According to r²SCAN+rVV10, the AlSb (110) [F4̄3m]/RbLaS₂ (101̄4) [R3̄m] interface, lattice match 2 has a work of separation of 0.505 J/m², a shortest film–substrate distance of 2.34 Å and an interface dipole potential of 1.70 eV.

At the r²SCAN+rVV10 with HSE06 band edges level, P21/m TaSe3(001) on P63/mmc WS2(0001) (remark: this method failed a lab check: a barrier's change between two metals on one substrate) shows an n-SBH of 1.37 eV and a p-SBH of 0.136 eV.